DFT (PBEsol) gives KSrBr3 (R-3, no. 148) a formation enthalpy of -2.1 eV per atom.
PET-OMat-S+D3(BJ) (machine-learned potential) gives NaLiAg4Cl6 (Cmmm, no. 65) a formation enthalpy of -1.1 eV per atom.
rVV10 gives S substituting for O (3-fold site) in CaH12O6Cl2 (P321) (1 in 12) a calculated max. energy gap near EF of 4.055 eV and a calculated HOMO-LUMO energy gap ΔEHL of 4.055 eV.
DFT (r2SCAN) predicts that Ni3Cu2Ga (Cmmm) has a formation enthalpy of -0.1 eV per atom.
DFT (r2SCAN) predicts that Al-site Ge in orthorhombic gadolinium aluminate (1 of 8 replaced) has a total spin moment ms of the cell of 55 μB and a largest on-site spin moment of 6.646 μB.
BEEF-vdW gives CrSnO4(100) surface (I-4m2, no. 119) (slab thickness = 3.8 Å) (remark: doubtful: it includes the strain energy of another functional's geometry) a surface energy γ of 0.6 J/m².
DFT (r2SCAN) gives Se-site Sb (site 2 of 2) in Cd3S2Se (R3, no. 146) (1 of 4 replaced) a cell parameter a of 7.317 Å, a c lattice constant of 20.98 Å, an average distance from the dopant site to its 4 nearest neighbors of 2.766 Å and a per-atom volume change ΔV/V0 of 1.693 %.
r²SCAN+D3(BJ) gives Ta2WVS8 (P-6m2, no. 187) a cell parameter a of 3.249 Å and a c lattice constant of 24.47 Å.
hybrid DFT (HSE06) gives a neutral In vacancy (next to 3 Cu, 6 In and 2 Ni) in NiCuIn3 (P3m1) (30-atom cell, from the pure elements) (remark: doubtful: it includes the strain energy of another functional's geometry) a ΔEf of 1.0 eV.
DFT (PBEsol) gives Ti4C2GeSn(11-20) surface (P-6m2, no. 187) (slab thickness = 7.8 Å) a DOS near EF (about ±0.2 eV) of 0.545 states/eV per atom.
HSEsol predicts that a neutral Ti vacancy (next to 6 Al and 6 Ti) in Ti2Al (P-62m, no. 189) (simulation box of 36 atoms) has a DOS near EF (about ±0.4 eV) of 0.550 states/eV per atom.
DFT (LDA) gives a neutral V vacancy in CaCo3V4O12 (Im-3) (40-atom cell) a DOS near EF (about ±0.4 eV) of 0.701 states/eV per atom.
rev-vdW-DF2 gives Rh-site Cu (site 2 of 2) in NbRh (P2/m, no. 10) (1 of 12 replaced) a DOS near EF (about ±0.4 eV) of 0.914 states/eV per atom.
optB88-vdW gives Pd4BiAs3(010) surface (Imm2, no. 44) (slab thickness = 18.0 Å) a work function Φ of 5.1 eV.
AM05 predicts that a neutral Pd antisite on the Sn site in Pd2CuSn (P4/mmm, no. 123) (pure-element reservoirs, 32-atom supercell) (remark: doubtful: it includes the strain energy of another functional's geometry) has a ΔEf of 0.6 eV.
PET-OMat-S (machine-learned potential) predicts that Ta2Nb2C5 (Cm, no. 8) has a S-wave velocity of the polycrystalline material of 4.113 km s⁻¹ and a θD from the mean sound velocity of 589.6 K.